DFT results

amorphous form of InGaZnO₄, In atom (bonded to 6 O at 2.06 to 2.41 Å), defect-free, melt-quenched sample 3 by LAK on r2SCAN geometries (remark: such values missed their lab check, which had only other elements; a learned potential made the glass; the sign means little, as η is near 1) → quadrupole coupling C_Q of ¹¹⁵In -284 MHz